## orthorhombic C2A (space group Ima2)
HSE06 results
calculated band gap: 5.3 eV

## Co3MnF12 (space group P-1)
HSE06 results
density: 3.67 g/cm³

## orthorhombic CuSi$_4$P$_3$ (space group Amm2)
HSE06 with spin-orbit coupling results
excess of the least direct gap over the band gap by HSE06 with spin-orbit coupling: 0.00 eV
narrowing of HSE06's band gap by spin-orbit coupling: 0.00 eV

## Li2HgSc2Te5 (space group R3m)
r²SCAN results
electronic permittivity: 9.83

## tetragonal Lu$_2$Ni$_2$In (space group P4/mbm)
r²SCAN results
energy of formation: -0.5 eV per atom

## Ca2CuO3 (space group Immm)
r2SCAN linear response results
magnon bandwidth by linear response: 486 meV
Curie-Weiss temperature by linear response: -376 K
magnon speed by linear response: 276.3 km/s
mean-field Néel temperature by linear response: 490 K

## tetragonal Pt$_2$ZrF$_8$ (space group I422)
r²SCAN results
bulk modulus: 69 GPa

## orthorhombic disodium trisulfide (space group Cmc2$_1$)
r2SCAN+rVV10 results
density: 2.27 g/cm³
energy above competing phases: 23 meV/atom
cohesive energy: 3.11 eV/atom

## cubic Hf$_3$Rh$_4$Sn$_4$ (space group P-43m)
r²SCAN results
volume: 22 Å³ per atom

## rhombohedral Li$_2$BeOF$_2$ (space group R3m), gap: G0W0
the Bethe-Salpeter equation (on r2SCAN's bands) results
binding energy of the lowest singlet exciton by the Bethe-Salpeter equation: 1.392 eV
height of the first bright exciton above the lowest singlet: 0.000 meV
separation of the lowest singlet from the first that isn't dark: 0.000 meV
total oscillator strength of the first bright exciton: 4.91 per nm³
best-polarised oscillator strength of the first bright exciton: 7.4 per nm³
height of the lowest singlet exciton above the lowest triplet: 313.8 meV

## tetragonal Li$_3$TlHg$_2$Te$_4$ (space group I-4m2)
r²SCAN results
volume: 29 Å³ per atom

## monoclinic V$_6$SeS$_{11}$ (space group Pm)
HSE06 results
calculated band gap: 0.7 eV

## tetragonal ordered K$_{0.5}$Li$_{0.5}$MnP (space group P4/nmm), transition: Néel
r2SCAN fit to orders, mean field results
mean-field Néel temperature by the fit to orders: 1496 K

## inverse perovskite Eu$_3$SnO
r2SCAN+rVV10 results
net moment: 4.2 μB per atom

## monoclinic PbSCl (space group C2/m)
r2SCAN+rVV10 results
net moment: 0.0 μB per atom

## triclinic Ca$_2$MnSbO$_6$ (space group P-1)
r²SCAN results
density: 5.01 g/cm³
energy above competing phases: 3 meV/atom
cohesive energy: 5.19 eV/atom

## orthorhombic CsPt$_2$AuSe$_4$ (space group Cmmm)
HSE06 results
calculated least direct gap: 0.84 eV

## rhombohedral TlPrTe$_2$ (space group R-3m)
r2SCAN+rVV10 results
energy of formation: -1.3 eV per atom

## rock-salt rubidium bromide
an optimally tuned hybrid (PBE-based, with a spin-orbit correction) results
calculated excess of the least direct gap over the band gap, by the optimally tuned hybrid: 0.00 eV

## monoclinic Sr$_2$Fe$_4$Cr$_2$O$_{11}$ (space group C2)
r2SCAN+U results
calculated band gap: 2.0 eV

## orthorhombic Ra$_2$OSe (space group Pmmn)
r²SCAN results
calculated band gap: 2.4 eV

## HgSc2O4 (space group C2/m)
DD-r2SCANH with spin-orbit coupling results
calculated band gap: 5.3 eV

## In5P3Te3 (space group Pmm2)
r2SCAN+rVV10 results
shear modulus: 23.3 GPa
Young's modulus: 60 GPa

## cubic LaUPt$_4$ (space group F-43m)
GGA-PBE results
largest atomic moment: 2.39 μB
magnetisation: 0.28 T
size of the spin polarisation at Fermi level: 82 %
lead of parallel spins over the best other order: 44 meV per magnetic atom